First-principles data

At the MACE-MPA-0 (machine-learned potential) level, InPdTb (101̄0) in P6̄2m (film 6.6 angstroms in thickness) shows a surface energy σ of 1.09 J/m^2.
At the DFT-r2SCAN level, the (100) surface of Mg7InSn2 in I4/mmm (9.6 Å film) shows a surface energy σ of 0.63 J/m^2.
At the DFT-r2SCAN level, O₄VW (100) in Pmn2₁ (film 4.2 angstroms in thickness) shows a surface energy σ of 1.63 J/m^2.
According to DFT-r2SCAN, the (110) surface of Nb3Rh in Fm-3m (9.0 Å film) has a surface energy σ of 2.36 J/m^2.
According to DFT-HSE06, the (110) surface of MgHfPt2Sb2 in I-42d (4.5 Å film) (remark: doubtful: it includes the strain energy of another functional's geometry) has a surface energy σ of 1.26 J/m^2.
According to PET-OMat-S (machine-learned potential), Co₂NiPt₃ (0001) in P3̄m1 (film 19.3 angstroms in thickness) has a surface energy σ of 1.20 J/m^2.
According to DFT-PBEsol, triclinic IrTe₂ (001) in P1̄ (film 8.5 angstroms in thickness) has a surface energy σ of 0.72 J/m^2.
At the DFT-PBEsol level, Au₂CuSr (101̄0) in R3̄m (film 10.2 angstroms in thickness) shows a surface energy σ of 1.02 J/m^2.
At the PET-MAD-S 1.6 (machine-learned potential) level, AuZr₈ (100) in I4/mmm (film 9.5 angstroms in thickness) shows a surface energy σ of 1.84 J/m^2.
According to rMS-RPBEl, Hg₂S₃Zn (100) in Cmc2₁ (film 12.1 angstroms in thickness) (remark: doubtful: it includes the strain energy of another functional's geometry) has a surface energy σ of 0.04 J/m^2.
At the DFT-HSE06 level, the (001) surface of Zr3Se4 in C2/m (11.8 Å film) (remark: doubtful: it includes the strain energy of another functional's geometry) shows a surface energy σ of 1.17 J/m^2.
According to DFT-HSE06, Hg₃Se₄Sn (100) in I4̄2m (film 15.7 angstroms in thickness) (remark: doubtful: it includes the strain energy of another functional's geometry) has a surface energy σ of 0.24 J/m^2.
At the DFT-PBEsol level, the (311) surface of Mn3Ge in Pm-3m (5.4 Å film) (remark: doubtful) shows a surface energy σ of 2.31 J/m^2.
According to DFT-r2SCAN, Cr₅V₃ (110) in P4/mmm (film 4.0 angstroms in thickness) has a surface energy σ of 3.34 J/m^2.
At the DFT-HSE06 level, the (110) surface of Sr4ZnIn in P4/mmm (8.4 Å film) (remark: doubtful: it includes the strain energy of another functional's geometry) shows a surface energy σ of 0.44 J/m^2.
According to DFT-r2SCAN, C₆Nb₅Ti (010) in C2/m (film 14.1 angstroms in thickness) has a surface energy σ of 3.32 J/m^2.
According to DFT-HSE06, the (001) surface of TiMoSi in Pnma (12.0 Å film) (remark: doubtful: it includes the strain energy of another functional's geometry) has a surface energy σ of 2.70 J/m^2.
At the HSE12 level, the (10-10) surface of Mg6Pt2Ag in P-3m1 (4.0 Å film) (remark: doubtful: it includes the strain energy of another functional's geometry) shows a surface energy σ of 0.91 J/m^2.
At the MEAM (force field) level, Pt₃V₂ (110) in I4/mmm (film 7.6 angstroms in thickness) shows a surface energy σ of 2.62 J/m^2.
At the DFT-r2SCAN level, the (100) surface of CaCuAl in Pnma (14.0 Å film) shows a surface energy σ of 1.13 J/m^2.
At the DFT-HSE06 level, BiInS₂ (010) in C2/m (film 7.4 angstroms in thickness) (remark: doubtful: it includes the strain energy of another functional's geometry) shows a surface energy σ of 0.24 J/m^2.
At the DFT-PBEsol level, FrLuS₂ (112̄0) in P6₃/mmc (film 9.9 angstroms in thickness) shows a surface energy σ of 0.55 J/m^2.
According to MS1, the (10-10) surface of Mg3Ir2RhGa3 in P-62m (6.3 Å film) (remark: doubtful: it includes the strain energy of another functional's geometry) has a surface energy σ of 1.74 J/m^2.
At the PET-OMat-S (machine-learned potential) level, half-Heusler PtScSn (110) (film 6.7 angstroms in thickness) shows a surface energy σ of 1.14 J/m^2.
At the DFT-HSE06 level, the (11-20) surface of RbNaHg2Br6 in R-3 (10.7 Å film) shows a surface energy σ of 0.02 J/m^2.
According to DFT-PBEsol, Al₂Ga₂Yb (100) in I4/mmm (film 4.1 angstroms in thickness) has a surface energy σ of 1.09 J/m^2.
According to PBEsol+SOC, Cl₅NiRb₂ (100) in I4mm (film 7.0 angstroms in thickness) (remark: doubtful: it includes the strain energy of another functional's geometry) has a surface energy σ of 0.12 J/m^2.
According to PET-OMat-S (machine-learned potential), BeS₄Zn₃ (100) in I4̄2m (film 5.2 angstroms in thickness) has a surface energy σ of 1.19 J/m^2.
At the MACE-MPA-0 (machine-learned potential) level, Br₃CsMg (101̄0) in P6₃/mmc (film 13.1 angstroms in thickness) shows a surface energy σ of 0.09 J/m^2.
At the PET-OMat-S (machine-learned potential) level, Au₃InMg₂Y₃ (010) in Amm2 (film 19.5 angstroms in thickness) shows a surface energy σ of 1.14 J/m^2.
According to mBEEF, CrNb₂Ru (110) in P4/mmm (film 6.6 angstroms in thickness) (remark: doubtful: it includes the strain energy of another functional's geometry) has a surface energy σ of 2.56 J/m^2.
At the TM level, the (110) surface of VMo8 in I4/mmm (13.2 Å film) (remark: doubtful: it includes the strain energy of another functional's geometry) shows a surface energy σ of 3.28 J/m^2.